Calculated properties

[PBE] InGaAl2Sb4 (space group P-4m2): density = 4.761 g/cm³, mean distance to the nearest neighbour = 2.722 Å, lattice constant a = 4.475 Å, lattice constant c = 12.64 Å, mean distance from the Sb site to its 4 nearest neighbours = 2.740 Å
[PBE+D3(BJ)] Sn3S2Se4 (space group C2/m), C2/m order with 44% unlike pairs: density = 5.523 g/cm³, mean distance to the nearest neighbour = 2.646 Å, lattice constant a = 19.62 Å, lattice constant b = 3.788 Å, lattice constant c = 5.954 Å, β of the conventional cell = 90.45 °
[PBE+D3(BJ)] yttrium orthoaluminate (space group P3m1): density = 4.520 g/cm³, mean distance to the nearest neighbour = 1.963 Å, lattice constant a = 3.318 Å, lattice constant c = 6.313 Å, mean distance from the Y site to its 6 nearest neighbours = 2.236 Å; vs experiment: YAlO3 (orthorhombic, Pnma): density = 5.35 g/cm³ (single crystal, undoped)
[PBEsol] Sn5Ge4C (space group R3m): density = 5.741 g/cm³, mean distance to the nearest neighbour = 2.474 Å, lattice constant a = 4.150 Å, lattice constant c = 52.13 Å, mean distance from the C site to its 4 nearest neighbours = 2.390 Å
[PBEsol] Sn2CGe (space group Pmn21): density = 6.259 g/cm³, mean distance to the nearest neighbour = 2.298 Å, lattice constant a = 3.881 Å, lattice constant b = 7.996 Å, lattice constant c = 5.506 Å, mean distance from the Sn site to its first shell of neighbours = 2.242 Å
[rev-vdW-DF2] FeTaTe4 (space group P2/m): density = 8.050 g/cm³, mean distance to the nearest neighbour = 2.648 Å, lattice constant a = 6.216 Å, lattice constant b = 3.679 Å, lattice constant c = 6.739 Å, β of the conventional cell = 90.52 °; vs experiment: FeTaTe4 (α, C2/m): density = 8.461 g/cm³ (single crystal, 95 K, single-crystal X-ray diffraction)
[r²SCAN+D3(BJ)] AuBiF4 (space group Cmmm): density = 7.153 g/cm³, mean distance to the nearest neighbour = 2.284 Å, lattice constant b = 8.079 Å, mean distance from the Bi site to its 6 nearest neighbours = 2.290 Å
[PBE+D3(BJ)] copper aluminum ditelluride (space group Amm2): density = 6.017 g/cm³, mean distance to the nearest neighbour = 2.677 Å, lattice constant a = 3.750 Å, lattice constant b = 3.728 Å, mean distance from the Cu site to its 5 nearest neighbours = 2.755 Å; vs experiment: CuAlTe2 (chalcopyrite, I-42d): density = 5.5 g/cm³
[PBE] GaAlNAs (space group P3m1): density = 4.559 g/cm³, mean distance to the nearest neighbour = 2.115 Å, lattice constant a = 3.605 Å, lattice constant c = 12.01 Å, mean distance from the As site to its 4 nearest neighbours = 2.384 Å
[PBE] Heusler TiAlRu2 (space group Fm-3m): density = 8.142 g/cm³, mean distance to the nearest neighbour = 2.637 Å, lattice constant a = 6.091 Å, mean distance from the Al site to its 8 nearest neighbours = 2.637 Å
[LDA] WC-type niobium nitride: density = 8.557 g/cm³, mean distance to the nearest neighbour = 2.196 Å, lattice constant a = 2.910 Å, lattice constant c = 2.829 Å, shortest distance from Nb to another atom = 2.196 Å; vs experiment: a = 2.95 Å (WC type, Nb-rich limit of homogeneity range); NbN (δ, cubic, Fm-3m): density = 8.3 g/cm³
[PBE] Fe6Cd2CN (space group P4/mmm): density = 8.180 g/cm³, mean distance to the nearest neighbour = 2.111 Å, lattice constant a = 3.899 Å, lattice constant c = 7.823 Å, mean distance from the Fe site to its 2 nearest neighbours = 1.952 Å
[PBE] A15 V3Ir (space group Pm-3n): density = 10.47 g/cm³, mean distance to the nearest neighbour = 2.462 Å, lattice constant a = 4.783 Å, mean distance from the Ir site to its 12 nearest neighbours = 2.674 Å; vs experiment: a = 4.788 Å (A15)
[PBEsol] Sr2TiZrO6 (space group P4/mmm): density = 5.255 g/cm³, mean distance to the nearest neighbour = 2.142 Å, lattice constant a = 5.664 Å, lattice constant c = 4.041 Å, mean distance from the Zr site to its 6 nearest neighbours = 2.051 Å
[PBEsol] Cu2Mn2AsBi (space group P4mm): density = 8.882 g/cm³, mean distance to the nearest neighbour = 2.589 Å, lattice constant a = 3.942 Å, lattice constant c = 6.267 Å, mean distance from the Bi site to its 9 nearest neighbours = 2.765 Å
[PBE] Mg2HfZrO6 (space group I4/m): density = 5.483 g/cm³, mean distance to the nearest neighbour = 2.110 Å, lattice constant a = 5.600 Å, lattice constant c = 8.001 Å, mean distance from the Mg site to its 8 nearest neighbours = 2.585 Å